Within mBJ, C$_{3}$H$_{9}$ClSn (space group No. 11) (at 1 GPa) is found to have a mean electron effective mass of 1.70 electron masses.
Ag$_{2}$MgSiO$_{4}$ (space group No. 82) (at 8 GPa) was studied in WC, where its mean electron effective mass equals 0.35 electron masses.
Within r²SCAN+D4, Au$_{2}$CdSiSe$_{4}$ (space group No. 31) is found to have a mean electron effective mass of 0.50 electron masses.
In$_{2}$Al$_{4}$As$_{3}$P$_{3}$ (space group No. 156) (+0.75% biaxial strain in the (0001) plane) was studied in HSE, where its mean electron effective mass equals 0.35 electron masses.
Within r²SCAN, CsHgTlCl$_{6}$ (space group No. 149) (+1% uniaxial strain along [11-20]) is found to have a mean electron effective mass of 1.02 electron masses.
C2H12Ga2N2 (space group P21/c) was studied in MVS, where its mean electron effective mass equals 1.20 electron masses.
Na3ClI2 (space group Imm2) was studied in GGA-PBEsol, where its mean electron effective mass equals 0.38 electron masses.
CS2 (space group Pbcn) was studied in HSE06+D3 (remark: doubtful), where its mean electron effective mass equals 1.52 electron masses.